{"formula": "bare (101) surface of anatase TiO₂", "case": "Cl atom (bonded to Si, and to Ti of the surface; one of 2 alike) of intact adsorbed SiH2Cl2, coverage 0.86 per nm²", "xc": "r2SCAN+rVV10", "remark": "at best metastable, as a reacted form is lower", "d(Cl–Si) [Å]": 2.06, "r(Cl_ads–Ti_surf) [Å]": 2.95, "height z (z = 0 at the top heavy atom of the adsorbate-free surface) [Å]": 1.9}
{"formula": "clean h-La₂O₃(0001) surface", "case": "Cl atom (in Cl3Si; bonded to Si, and to La of the surface; one of 3 alike) of reacted SiCl4 (split into Cl3Si (on La and O) and Cl (on La)), coverage 0.83 per nm²", "xc": "r2SCAN+rVV10", "remark": "other products may be lower", "d(Cl–Si) [Å]": 2.04, "r(Cl_ads–La_surf) [Å]": 3.47, "height z (z = 0 at the top heavy atom of the adsorbate-free surface) [Å]": 2.8}